crystal	symmetry	case	theory	surface energy [J/m2]
Cr3Rh(100) surface	Pm-3n	top layer half a layer of Cr, then Cr2Rh	r²SCAN	2.24
wurtzite AlN	P63mc	(10-10) surface, ending in AlN over AlN	r²SCAN	2.42
δ′-strontium metasilicate(10-2) surface	-	top layer O (out of SrO), then Sr (out of SrO) and Si	r²SCAN	0.89
Ti4TaC4(110) surface	I4/m	top layer half a layer of Ta, then TiC	r²SCAN	3.07
Zr3ZnO(010) surface	Cmcm	top layer half a layer of O, then Zr	r²SCAN	1.60
Sc2ZrMoO8	Cmmm	(112) surface, ending in O over 3 O	r²SCAN	1.14
MgTa2N4(001) surface	Cmcm	top layer half a layer of MgN, then N	r²SCAN	1.47
Nd2Te5(010) surface	Cmcm	top layer 2 Te, then Nd and Te	r²SCAN+rVV10	0.18